formula; space group; system; method; result
NaLa(SO4)2 (sodium lanthanum sulfate); P-1, #2; neutral V_S, 2i, frac. coords. 0.4 0.8 0.82, μ_S at the S-rich limit; DFT (r2SCAN); "formation energy before relaxation 14.61 eV; change in total magnetic moment 2 μB"
FeSc3La; Pm-3m, #221; -; r2SCAN with spin–orbit coupling; "magnetocrystalline anisotropy constant -0.19 MJ/m³; MAE -0.15 meV per magnetic atom"